DFT results

GeSi2N4 in Pm, B substituting for Ge (site 1 of 2), 1 in 4; DFT (LDA) (remark: doubtful); net spin moment of the cell: 0.000 μB; largest spin moment on one atom: 0.000 μB